First-principles data

When interstitial Cl in diamond cubic Si in Fd-3m (charge +1) is calculated with DFT-PBEsol (remark: from a small supercell, whose images affect the defect strongly), the nearest-neighbor Cl–Si distance (2 Si atoms) is 2.16 Å and the interatomic distance r(Cl–Si) to the 3rd through 4th closest Si atoms is 2.79 Å.